Computed values

A neutral boron interstitial defect in FeB-type titanium monosilicide [Pnma, no. 62] (32-atom host supercell, Ti-rich regime) was studied in PBE, where its energy of formation equals 1.40 eV.
The (010) surface of CdHg4ZnSe6 [Cm] (6.4 Å film) was studied in MACE-MPA-0 (machine-learned potential), where its E_surf equals 0.15 J m-2.
A (100)-oriented surface of ordered In0.5Ga0.5N [Pmn2_1, no. 31] (10.2 Å thick layer) was studied in PBE, where its conduction band minimum below the vacuum level equals 4.69 eV.
Within PBE+D3(BJ), a (11-20)-oriented surface of wurtzite aluminum antimonide (6.6 Å thick layer) is found to have an E_vac − E_VBM of 5.00 eV. In the lab, AlSb (phase not stated) shows an ionisation energy of 5.22 eV (photothreshold).
Within PBEsol, CaSn3Te4 [Pm-3m, no. 221] is found to have a K0 of 47 GPa.
Within r²SCAN, a (11-20)-oriented surface of ordered AlP0.75Sb0.25 [R3m, no. 160] (8.0 Å thick layer) is found to have an E_vac − E_VBM of 5.40 eV.
In substituting for Cd (site 2 of 3) in Cd3HgZn2S6 [Cm] (1 in 9) was studied in WC (remark: doubtful: it includes the strain energy of another functional's geometry), where its substitution energy equals 1.01 eV.
ordered Zr0.75Ti0.25PdSn [P-43m, no. 215] was studied in MACE-MPA-0 (machine-learned potential), where its K0 equals 112 GPa.
Br substituting for Te (site 3 of 9) in Bi2Sb4Te9 [P1] (1 in 18) was studied in LDA, where its calculated HOMO-LUMO energy gap ΔEHL equals 0.000 eV.
Within PBEsol, a (110)-oriented surface of CaBrCl (calcium bromide chloride) [P2/m, no. 10] (14.2 Å thick layer) is found to have a conduction band minimum below the vacuum level of 2.42 eV.
In3Sb2P [I-4m2, no. 119] was studied in r²SCAN, where its volume equals 31.9 Å3/atom.
Within PBE, neutral antisite manganese on the silicon sublattice in Heusler-type trimanganese silicide (32-atom supercell) (remark: doubtful) is found to have an average displacement of first-nearest-neighbor atoms away from the defect site of -0.015 angstrom and a largest atomic shift in the host crystal of 0.015 angstrom.
Within optB88-vdW, a sheet of TaSnSe4 [P2/m] (1 layer) is found to have an E_vac − EF of 5.53 eV.
Within RPBE, a (110)-oriented surface of zinc-blende indium bismuthide (9.7 Å thick layer) (remark: doubtful: it includes the strain energy of another functional's geometry) is found to have an E_surf of 0.17 J m-2.
Neutral interstitial hafnium in monoclinic hafnium oxide (24-atom supercell) was studied in r²SCAN, where its calculated largest spacing between adjacent energy levels near the Fermi level equals 2.565 eV and its calculated HOMO-LUMO energy gap ΔEHL equals 0.474 eV. In the lab, undoped HfO2 (monoclinic, P21/c) shows a band gap of 5.8 eV.
A neutral vacant zirconium site (next to 3 C and 3 N) in Zr3CN2 [P-3m1, no. 164] (24-atom supercell) was studied in PBEsol, where its density of states N(E) averaged over approximately EF ± 0.4 eV equals 0.183 states/eV per atom.